Simulation summary

1. gaseous B(NMe2)2⁺, cation of: bis(dimethylamido)boron: ωB97M-V//ωB97X-D3(BJ) GS spin multiplicity 1
2. gaseous RhCp⁺, cation of: (cyclopentadienyl)rhodium: ωB97M-V//ωB97X-D3(BJ) GS spin multiplicity 2
3. gaseous RhH(PF3)2⁺, cation of: hydridobis(trifluorophosphine)rhodium: ωB97M-V//ωB97X-D3(BJ) GS spin multiplicity 2
4. gaseous PS⁻, anion of: phosphorus monosulfide: ωB97M-V//ωB97X-D3(BJ) GS spin multiplicity 3
5. gaseous Ir(cyclo[C(CH2CH2)CHCHCHCH])(cod), cod: 1,5-cyclooctadiene: ωB97M-V//ωB97X-D3(BJ) GS spin multiplicity 2
6. gaseous RuH2Cl2⁻, anion of: dichlorodihydridoruthenium: ωB97M-V//ωB97X-D3(BJ) GS spin multiplicity 2
7. gaseous Mo(CO)5: ωB97M-V//PBE0-D3(BJ) multiplicity of the most stable spin state 1
8. gaseous [V(NHMe)4]2: ωB97M-V//PBE0-D3(BJ) (remark: spin-contaminated; a ground state's spin is unsure) multiplicity of the most stable spin state 1
9. gaseous Hf(EtCp), name: (ethylcyclopentadienyl)hafnium: ωB97M-V//ωB97X-D3(BJ) GS spin multiplicity 2
10. gaseous Ta(NtBu)(NEt2)⁻, anion of: (tert-butylimido)(diethylamido)tantalum: ωB97M-V//ωB97X-D3(BJ) GS spin multiplicity 2
11. gaseous ZrMe⁺, cation of: methylzirconium: ωB97M-V//ωB97X-D3(BJ) GS spin multiplicity 3
12. gaseous PbO, name: lead monoxide: ωB97M-V//ωB97X-D3(BJ) GS spin multiplicity 1
13. gaseous W(CO)4(N2)⁺, cation of: tetracarbonyl(dinitrogen)tungsten: ωB97M-V//ωB97X-D3(BJ) GS spin multiplicity 2
14. gaseous Ru(cyclo[C(CH(CH2)(CH3))CHCHC(CH3)CHCH])(chd), chd: 1,3-cyclohexadiene: ωB97M-V//ωB97X-D3(BJ) GS spin multiplicity 2
15. gaseous MnH(CO)4⁻, anion of: tetracarbonylhydridomanganese: ωB97M-V//ωB97X-D3(BJ) GS spin multiplicity 2
16. gaseous MoClI, name: chloroiodomolybdenum: ωB97M-V//ωB97X-D3(BJ) GS spin multiplicity 5
17. gaseous RuO2Br, name: bromodioxoruthenium: ωB97M-V//ωB97X-D3(BJ) GS spin multiplicity 2
18. gaseous Mo(C2Me2)(CO)4⁻, anion of: (2-butyne)tetracarbonylmolybdenum: ωB97M-V//ωB97X-D3(BJ) GS spin multiplicity 2
19. gaseous RuClBr3⁺, cation of: tribromochlororuthenium: ωB97M-V//ωB97X-D3(BJ) GS spin multiplicity 2
20. gaseous Mn(MeCp)(CO)3⁺, cation of: tricarbonyl(methylcyclopentadienyl)manganese: ωB97M-V//ωB97X-D3(BJ) GS spin multiplicity 2
21. gaseous BiCl2⁻, anion of: bismuth dichloride: ωB97M-V//ωB97X-D3(BJ) GS spin multiplicity 3
22. gaseous SnH2Br⁺, cation of: bromodihydridotin: ωB97M-V//ωB97X-D3(BJ) GS spin multiplicity 1
23. gaseous Mo(OEt), name: ethoxomolybdenum: ωB97M-V//ωB97X-D3(BJ) GS spin multiplicity 6
24. gaseous Mn(MeCp)(CO)2⁻, anion of: dicarbonyl(methylcyclopentadienyl)manganese: ωB97M-V//ωB97X-D3(BJ) GS spin multiplicity 2
25. gaseous IrS2⁻, anion of: iridium disulfide: ωB97M-V//ωB97X-D3(BJ) GS spin multiplicity 1
26. gaseous V(NEtMe)⁺, rearranged, cation of: (ethylmethylamido)vanadium: ωB97M-V//ωB97X-D3(BJ) GS spin multiplicity 4
27. gaseous SiEt⁻, anion of: ethylsilicon: ωB97M-V//ωB97X-D3(BJ) GS spin multiplicity 3
28. gaseous RhCp(C2Me2)(CO)⁺, cation of: (2-butyne)(carbonyl)(cyclopentadienyl)rhodium: ωB97M-V//ωB97X-D3(BJ) GS spin multiplicity 2
29. gaseous Si(OSiH3)⁻, anion of: (siloxo)silicon: ωB97M-V//ωB97X-D3(BJ) GS spin multiplicity 3
30. gaseous Ta(NtBu)H2⁺, cation of: (tert-butylimido)dihydridotantalum: ωB97M-V//ωB97X-D3(BJ) GS spin multiplicity 1
31. gaseous NbI: ωB97M-V//PBE0-D3(BJ) multiplicity of the most stable spin state 5
32. gaseous CrI3: ωB97M-V//PBE0-D3(BJ) multiplicity of the most stable spin state 4